First-principles data

rev-vdW-DF2//r²SCAN+rVV10 predicts that the etch step (*O)2SiF2 + CF4(g) → (*O)SiF3 + *OCF3 (CF4 breaking the Si-O back bond) on α-quartz SiO$_2$(0001) slab at a geminal hydroxyl coverage of 9.7 OH/nm² (supercell cross-section 1.44 nm²) (remark: r2SCAN+rVV10 missed its lab check on barriers; a lower path may exist) has an energy barrier from the adsorbed reactants to the transition state of 4.17 eV, a ΔE$_{TS}$ vs. isolated reactants of 4.03 eV, a reverse barrier height of 2.05 eV and an overall reaction barrier, taken as the greatest climb from any state to one after it of 4.17 eV. rev-vdW-DF2//r²SCAN+rVV10 gives the reaction Si2H6(g) → SiH3* + SiH3* (dissociative adsorption) at two neighbouring top atoms (bare Si and bare Si) on otherwise H-terminated Si(111) (periodic surface cell, 1.15 nm²) (remark: r2SCAN+rVV10 missed its lab check on barriers) an activation barrier from the adsorbed state of 0.55 eV, an energy of the transition state above the separated reactants of 0.19 eV, an activation energy of the reverse reaction of 3.02 eV and an effective energy barrier (largest climb from any state to any later state on the path) of 0.55 eV.